DFT results

At the r²SCAN level, Zn2V8C3N3 (space group P-3m1, #164) shows a V–N nearest-neighbor distance of 1.97 angstrom, a V–C nearest-neighbor distance of 1.98 angstrom and a V–Zn nearest-neighbor distance of 2.74 angstrom.

According to r2SCAN+rVV10, Y2PTe (space group R3m, #160) has an ε_2^inter(3 eV) of 6.9 and an ε_2^inter(5 eV) of 8.3.

According to r²SCAN, Y2IrPtAl4 (space group Amm2) has a computed band gap including spin-orbit coupling of 0.00 eV.

According to r²SCAN, ZnCdLiF6 (space group P42nm, #102) has a cadmium 4d density of states at the Fermi energy per eV per cadmium atom of 0.19, a zinc 3d density of states at the Fermi energy per eV per zinc atom of 0.44 and a fluorine 2p density of states at the Fermi energy per eV per fluorine atom of 0.28.

At the r²SCAN level, CoCuGe (space group P4/nmm) shows a cobalt 3d density of states at the Fermi energy per eV per cobalt atom of 0.56, a copper 3d density of states at the Fermi energy per eV per copper atom of 0.093, a germanium 4s density of states at the Fermi energy per eV per germanium atom of 0.033 and a germanium 4p density of states at the Fermi energy per eV per germanium atom of 0.19.

According to r²SCAN, Ga2RhSc (space group Cmcm, #63) has an ε_2^inter(3 eV) of 13 and an ε_2^inter(5 eV) of 9.1.

According to r2SCAN+U, AgPdCrO4 (space group Imma) has an electron effective mass of 1.70 m_0.

At the r2SCAN+rVV10 level, Pb2PoS (space group R-3m, #166) shows a m_e* in the ab plane of 0.15 m_0 and an effective electron mass in the c direction of 0.12 m_0.

According to r2SCAN+rVV10, InHoBa3S6 (space group R-3c, #167) has an electron effective mass of 0.73 m_0.

According to r2SCAN+U+rVV10, Rh2NiF12 (space group P-1, #2) has a shear modulus μ of 19.7 GPa, an E-modulus of 48.8 GPa, a Poisson's ratio of 0.24, a density of 4.51 g cm⁻³, a B of 30.0 GPa and a universal anisotropic index of 0.39.

According to r²SCAN, CdAgLaF6 (space group P42nm, #102) has a heat of formation of -2.96 eV per atom.

At the r²SCAN level, Ni7GeSb2P2 (space group I4/mmm) shows a DOS(E_F) of 0.41 per eV per atom.